Calculations on the aqueous cleavage of the Hf-N bond of HfF3-NHHf(OH)3 (a cluster model of the oxidised surface of a nitride of Hf) by HCl (3 further explicit waters, etchant at 1 mol/L, its parts already together, a path on which the metal first binds the new group) with ωB97M-V/SMD//B3LYP-D4 (remark: this method missed its lab check; the change with temperature is unreliable; the metal has fewer neighbors than in many solids, so may react far more easily than its film; the metal may hold too few waters; ωB97M-V's barriers on metals are below measured ones; forms with a further bridge, which can be much lower, were left out) yield a Gibbs energy of activation at 80 °C taken as the largest increase from the reactants or any preceding minimum of 66.5 kJ/mol and a base-10 logarithm of the per-bond Eyring rate in s⁻¹ at 80 °C and a pre-associated etchant concentration of 1 mol L⁻¹ of 3.0.
With rev-vdW-DF2//r2SCAN+rVV10, we obtain for the reaction O-H* + TiCl4 → O-TiCl3* + HCl (first ligand exchange) on hydroxylated (001) surface of anatase TiO<sub>2</sub>, bearing 4.7 terminal OH groups per square nanometre (1.28 nm² cell) (remark: not checked against measurements) a reaction energy from separated reactants to separated products, best site found of -0.30 eV.
Calculations on the ligand transfer F* + AlCl(CH3)2 → Cl* + AlF(CH3)2, which hands Cl to a top La atom (originally bonded to 9 F; already with 1 Cl in place of as many F) on (0001) surface of LaF<sub>3</sub> (1.33 nm² cell) with ωB97M-V//r2SCAN+rVV10 (remark: not checked against measurements; other bonds change too; the ligand ends on another atom) yield a reaction energy at infinite separation of both reactants and products of -0.41 eV.
With r2SCAN ΔSCF, we obtain for a defect pair of Mg on a lattice site and As on a lattice site in cubic diamond (carbon) (charge -1, atom: C with 3 C at 1.47 to 1.52 Å and 1 Mg at 1.82 Å, 1.8 Å from the defect) (remark: such values missed their lab check; one k-point can split like atoms by about 0.3 eV) a ΔBE(C 1s) vs. defect-free bulk of -3.76 eV, an initial-state C 1s binding-energy shift with respect to the pristine crystal of -3.68 eV and a final-state contribution to the C 1s core-level shift relative to the perfect crystal of -0.08 eV.
Calculations on the band of the symmetric Mo-Si stretch of SiH bonded to four Mo (one mode per cell) at the reacting site before the step SiH2* → SiH* + H* (earlier: SiH4 dissociates at its bond to H, then the fragment gives H to the face) on bare molybdenum (110) substrate (1.1 nm² cell) with DFT (PBEsol) (remark: not checked against measurements) yield an I<sub>IR</sub> per cell (E ⊥ surface) of 1.4 km/mol.
With ωB97X-D3(BJ), we obtain for the gas-phase oxidative addition TaHCp2 + CH3OH → TaH2(CH3O)Cp2 a ΔS‡(298 K, 1 bar) relative to separated reactants on the singlet surface of -184.9 J/(mol K) and a zero-point energy correction to the activation enthalpy from separated reactants (singlet pathway) of -2.3 kJ/mol.
Calculations on a bilayer of WSiGeN4 (N-Si-N-W-N-Ge-N from the bottom) on MoSi2N4 in AbBcBbA CbBaBbC stacking (sites lettered from the bottom, anions in capitals, strained to a common lattice) with rev-vdW-DF2 with spin-orbit coupling (remark: not checked against measurements) yield a valence-band maximum (VBM) energy referenced to the upper vacuum level, at a fraction 0.03 of the path from Γ to K of -5.858 eV, a layer 1 contribution to the VBM (layers counted from the bottom) of 4 %, a layer 2 contribution to the VBM (layers counted from the bottom) of 96 %, a vacuum-aligned CBM at K (top-side vacuum reference) of -4.499 eV, a CBM weight on layer 1 from the bottom of 100 % and a CBM weight on layer 2 from the bottom of 0.00 %.
With RPBE-D3//r2SCAN+rVV10, we obtain for PH3 adsorbed on β-Si3N4(0001) with 6.0 Cl and 6.0 NH per nm² (coverage 0.67 per nm², intact) (remark: not checked against measurements) an energy of adsorption, negative when adsorption is favorable of -0.16 eV.
Calculations on an O atom (bonded to 2 In and 1 Ga; 3.81 Å from the defect) at interstitial H (charge -1; as a hydroxyl; nearest metals Ga at 2.4 Å, Ga at 2.5 Å, In at 2.6 Å, In at 2.7 Å and Zn at 3.2 Å) in In-Ga-Zn oxide (amorphous, 3:1:2 metal atomic ratio) with DFT (r2SCAN) (remark: such values missed their lab check; a learned potential made the glass; it may ionize in a larger cell; metals trap two of the electrons, and in HSE06 such forms are almost never as stable as charge +1) yield a ¹⁷O quadrupole coupling C_Q (eQV_zz/h) of 4.10 MHz and a quadrupolar asymmetry parameter η<sub>Q</sub> of 0.61.
With HSE06-D3(BJ)//r2SCAN+rVV10 with a ωB97M-V cluster correction, we obtain for the reaction O-H* + BCl3 + pyridine → O-BCl2* + pyridine·HCl (first ligand exchange) on α-cristobalite SiO<sub>2</sub>(101) with a single-silanol surface concentration of 4.9 × 10¹⁴ cm⁻² (1.63 nm² cell) (remark: not checked against measurements) a coadsorption energy of the two molecules before reaction (negative when bound) of -2.36 eV, an energy of reaction ΔE<sub>r</sub> (reactants and products both separated) of -1.09 eV, a reaction energy ΔE from non-interacting reactants to adsorbed products, desorption not included of -2.62 eV and a volatile by-product desorption energy of 1.53 eV.
Calculations on RuCl₄ adsorbed on the Ru(0001) surface precovered with 23.6 × 10^14 B atoms/cm² (1.02 nm² surface supercell) with rev-vdW-DF2 (remark: this method missed its lab check on clean surfaces; the surface itself rearranges; a bond is so stretched that an adsorbate may be little more than its pieces; an adsorbed state may be short-lived; the layer has a lower arrangement that the search missed; the search may have missed a lower arrangement of the layer) yield an E<sub>ad</sub> (negative = bound) of -4.62 eV.
Calculations on Li solute in niobium disilicide (NbSi<sub>2</sub>) [P6<sub>2</sub>22, #180] (rich limits set by the pure elements or spontaneous vacancies, ignoring other compounds) with optB86b-vdW on r2SCAN geometries (remark: not checked against measurements) yield an activation energy for interstitial diffusion at equilibrium under Nb-rich conditions, referenced to the most stable site of 3.09 eV and an activation energy for interstitial diffusion at equilibrium under Si-rich conditions, referenced to the most stable site of 2.65 eV.